First-principles data

- monoclinic AlLiNbO₆Sb (Pm, monoclinic): DFT-PBEsol formation enthalpy -2.38 eV/atom